[r2SCAN+rVV10] P6222 NbSi2(0001) on P-1 In4Sn3O12(001) (remark: this method failed a lab check: work of separation): work of separation = 2.22 J/m²
[r2SCAN+rVV10] hexagonal silicon nitride (10-10) with a trititanium aluminide (0001) overlayer (remark: this method failed a lab check: work of separation): work of separation = 3.64 J/m²
[r2SCAN+rVV10] HoAuSn(110) with a Cu15Si4(110) overlayer (remark: this method failed a lab check: work of separation): work of separation = 2.86 J/m²
[HSE06 with spin–orbit coupling] interface of Si0.3125Ge0.65625Sn0.03125 with silicon, coherently strained to (001)-oriented Si: electron barrier from the first layer into the second = -0.229 eV, hole barrier from the first layer into the second = 0.809 eV, calculated first layer's gap = 0.542 eV, calculated second layer's gap = 1.123 eV
[DFT (r2SCAN)] crystalline ZrN on amorphous Al2O3 with 4.5 O/nm² between them (remark: a learned potential made the glass; this method failed its lab check): effective work function = 4.452 eV
[r2SCAN+rVV10] Cmcm ZrSi2(010) on I-43d Bi4Si3O12(100) (remark: this method failed a lab check: work of separation): work of separation = 2.27 J/m²
[r2SCAN+rVV10 with HSE06 band edges] 1L-GeS/ruthenium(0001) interface (remark: the sheet didn't stay whole; this method failed a lab check: a barrier's change between two contacts, against spectra): electron barrier = 0.79 eV, hole barrier = 1.609 eV
[r2SCAN with HSE06 band edges] zirconia covered by CaZr (remark: a learned potential made the glass; doubtful): hole barrier = 4.318 eV
[r2SCAN+rVV10 with HSE06 band edges] bilayer with titanium nitride bromide on top of cadmium iodide (remark: this method failed a lab check: barrier for holes): hole barrier from the lower sheet into the upper = 0.297 eV
[r2SCAN+rVV10] Pm-3m LaAlO3(110) on P-4m2 Ga2AsP(100) [zincblende (110)]: work of separation = 1.64 J/m², shortest distance across = 1.95 Å, interface dipole = -1.96 eV
[r2SCAN+rVV10 with HSE06 band edges] tungsten carbide (10-11)/rhombohedral molybdenum disulfide (0001) interface (remark: this method failed a lab check: a barrier's change between two metals on one substrate): electron barrier = 0.53 eV, hole barrier = 0.88 eV
[r2SCAN+rVV10 with HSE06 band edges] FeNi3(100)/manganese sulfide (100) interface (remark: this method failed a lab check: a barrier's change between two metals on one substrate): electron barrier = 1.05 eV, hole barrier = 1.77 eV
[r2SCAN+rVV10] P-4m2 AlInAs2(112) [zincblende (110)] on F-43m InSb(110): work of separation = 0.63 J/m², shortest distance across = 2.65 Å, interface dipole = 0.23 eV
[r2SCAN with hybrid band edges] P2Zn2O7/4H-SiC (remark: a learned potential made the glass): hole barrier = 2.562 eV
[r2SCAN+rVV10] sodium arsenide (0001) with a zinc oxide (11-20) overlayer: work of separation = 1.04 J/m², shortest distance across = 2.16 Å, interface dipole = 1.93 eV
[r2SCAN+rVV10] niobium iron antimonide (100) with a dimolybdenum nitride (001) overlayer (remark: this method failed a lab check: work of separation): work of separation = 3.15 J/m²
[DFT (r2SCAN)] titanium silicon carbide/gallium nitride (10-10) contact: interface energy = -0.54 J/m²
[r2SCAN with HSE06 band edges] hafnium oxide covered by crystalline HfMoC2 (remark: a learned potential made the glass; doubtful): hole barrier = 3.832 eV
[r2SCAN with HSE06 band edges] MoRh3/diamond(100) contact (remark: this method failed its lab check): electron barrier = 4.28 eV, hole barrier = 1.02 eV
[DFT (r2SCAN)] alumina covered by crystalline VAlN2, interfacial oxygen 2 nm⁻² (remark: a learned potential made the glass; this method failed its lab check): effective work function = 4.706 eV
[r2SCAN+rVV10] TmNiSb(100) with a scandium arsenide (100) overlayer (remark: this method failed a lab check: work of separation): work of separation = 1.72 J/m²
[DFT (r2SCAN)] silica covered by nickel antimonide (remark: a learned potential made the glass): effective work function = 4.579 eV, work function of the parted electrode = 4.509 eV, unrelaxed work of separation = 0.058 J/m²
[r2SCAN+rVV10] Fm-3m Co2MnSn(100) on Cmcm ZrSi(010): work of separation = 3.78 J/m², shortest distance across = 2.14 Å, contact potential = -0.24 eV
[r2SCAN+rVV10 with HSE06 band edges] silicon carbide (110) [F-43m] on magnesium fluoride (110): valence offset (film less substrate) = 5.64 eV, conduction offset (film less substrate) = -1.77 eV